Calculated properties

compound  system  theory  remark  result
Mn + Bi system (two neutral atoms in free space)  lowest-energy state found, with respect to the isolated atoms  scalar-relativistic Hartree-Fock  not checked against measurements  interatomic potential at 0.35 Å 7519.7 eV; interatomic potential at 0.4 Å 5144.0 eV; interatomic potential at 0.45 Å 3648.0 eV; interatomic potential at 0.5 Å 2652.8 eV; interatomic potential at 0.6 Å 1443.0 eV; interatomic potential at 0.7 Å 819.2 eV
Ti + Te system (two neutral atoms in free space)  lowest-energy state found, with respect to the isolated atoms  scalar-relativistic ωB97M-V  not checked against measurements  interatomic potential at 0.25 Å 11595.0 eV; interatomic potential at 0.3 Å 7468.3 eV; interatomic potential at 0.35 Å 5039.8 eV; interatomic potential at 0.4 Å 3538.6 eV; interatomic potential at 0.45 Å 2572.6 eV; interatomic potential at 0.5 Å 1912.6 eV
N + Zn system (two neutral atoms in free space)  lowest-energy state found, with respect to the isolated atoms  scalar-relativistic LDA  not checked against measurements  interatomic potential at 0.125 Å 10059.0 eV; interatomic potential at 0.15 Å 7254.1 eV; interatomic potential at 0.2 Å 4105.8 eV; interatomic potential at 0.25 Å 2548.0 eV; interatomic potential at 0.3 Å 1702.9 eV; interatomic potential at 0.35 Å 1192.3 eV
Ga + Ir system (two neutral atoms in free space)  lowest-energy state found, with respect to the isolated atoms  scalar-relativistic r²SCAN  not checked against measurements  interatomic potential at 0.35 Å 8264.8 eV; interatomic potential at 0.4 Å 5623.2 eV; interatomic potential at 0.45 Å 3958.8 eV; interatomic potential at 0.5 Å 2843.7 eV; interatomic potential at 0.6 Å 1488.7 eV; interatomic potential at 0.7 Å 814.6 eV
Cr + Kr system (two neutral atoms in free space)  lowest-energy state found, with respect to the isolated atoms  scalar-relativistic r²SCAN  not checked against measurements  interatomic potential at 0.6 Å 824.9 eV; interatomic potential at 0.7 Å 500.2 eV; interatomic potential at 0.8 Å 308.9 eV; interatomic potential at 0.9 Å 192.6 eV; interatomic potential at 1 Å 123.6 eV; interatomic potential at 1.1 Å 81.68 eV
Sb + Lu system (two neutral atoms in free space)  lowest-energy state found, with respect to the isolated atoms  scalar-relativistic PBE0  not checked against measurements  interatomic potential at 1.5 Å 35.14 eV; interatomic potential at 1.6 Å 23.20 eV; interatomic potential at 1.8 Å 9.487 eV; interatomic potential at 2 Å 2.726 eV; interatomic potential at 2.2 Å -0.538 eV; interatomic potential at 2.4 Å -1.874 eV
Y + Re system (two neutral atoms in free space)  lowest-energy state found, with respect to the isolated atoms  scalar-relativistic CCSD(T)  not checked against measurements  interatomic potential at 0.7 Å 1015.7 eV; interatomic potential at 0.8 Å 607.4 eV; interatomic potential at 0.9 Å 368.1 eV; interatomic potential at 1 Å 224.6 eV
Zn + Cs system (two neutral atoms in free space)  lowest-energy state found, with respect to the isolated atoms  scalar-relativistic MP2  not checked against measurements  interatomic potential at 1 Å 179.8 eV; interatomic potential at 1.1 Å 116.3 eV; interatomic potential at 1.2 Å 77.53 eV; interatomic potential at 1.3 Å 52.90 eV; interatomic potential at 1.4 Å 36.69 eV; interatomic potential at 1.5 Å 25.82 eV
Ge + Nb system (two neutral atoms in free space)  lowest-energy state found, with respect to the isolated atoms  scalar-relativistic MP2  not checked against measurements  interatomic potential at 0.9 Å 231.2 eV; interatomic potential at 1 Å 148.6 eV; interatomic potential at 1.1 Å 96.11 eV; interatomic potential at 1.2 Å 61.98 eV; interatomic potential at 1.3 Å 39.45 eV; interatomic potential at 1.4 Å 24.59 eV
S + Mo system (two neutral atoms in free space)  lowest-energy state found, with respect to the isolated atoms  scalar-relativistic Hartree-Fock  not checked against measurements  interatomic potential at 1.8 Å 1.817 eV; interatomic potential at 2 Å -0.374 eV
K + W system (two neutral atoms in free space)  lowest-energy state found, with respect to the isolated atoms  scalar-relativistic PBE0  not checked against measurements; lacks spin-orbit coupling, which matters here  interatomic potential at 1.6 Å 12.77 eV; interatomic potential at 1.8 Å 5.957 eV; interatomic potential at 2 Å 2.780 eV; interatomic potential at 2.2 Å 1.161 eV; interatomic potential at 2.4 Å 0.200 eV; interatomic potential at 2.6 Å -0.392 eV
Ba + Pt system (two neutral atoms in free space)  lowest-energy state found, with respect to the isolated atoms  scalar-relativistic MP2  not checked against measurements  interatomic potential at 0.45 Å 6356.6 eV; interatomic potential at 0.5 Å 4599.3 eV; interatomic potential at 0.6 Å 2559.2 eV; interatomic potential at 0.7 Å 1474.0 eV; interatomic potential at 0.9 Å 550.5 eV; interatomic potential at 1 Å 342.0 eV
Cu + Zr system (two neutral atoms in free space)  lowest-energy state found, with respect to the isolated atoms  scalar-relativistic MP2  not checked against measurements  interatomic potential at 0.8 Å 313.2 eV; interatomic potential at 0.9 Å 186.2 eV; interatomic potential at 2.2 Å -1.437 eV
an isolated pair of neutral Cr and Ir atoms  lowest electronic state found, relative to the separate atoms  scalar-relativistic r²SCAN  not checked against measurements  interatomic potential at 0.3 Å 10211.8 eV; interatomic potential at 0.35 Å 6796.1 eV; interatomic potential at 0.4 Å 4620.1 eV; interatomic potential at 0.45 Å 3230.0 eV; interatomic potential at 0.5 Å 2323.2 eV; interatomic potential at 0.6 Å 1267.2 eV
an isolated pair of neutral Rb and Mo atoms  lowest electronic state found, relative to the separate atoms  scalar-relativistic r²SCAN  not checked against measurements  interatomic potential at 2.4 Å 1.069 eV; interatomic potential at 2.6 Å 0.418 eV; interatomic potential at 2.8 Å 0.007 eV; interatomic potential at 3 Å -0.248 eV
Co + Y system (two neutral atoms in free space)  lowest-energy state found, with respect to the isolated atoms  scalar-relativistic CCSD(T)  not checked against measurements; less sure, as one determinant describes the pair poorly  interatomic potential at 1.3 Å 18.54 eV; interatomic potential at 1.4 Å 9.455 eV; interatomic potential at 1.5 Å 4.101 eV; interatomic potential at 1.6 Å 0.916 eV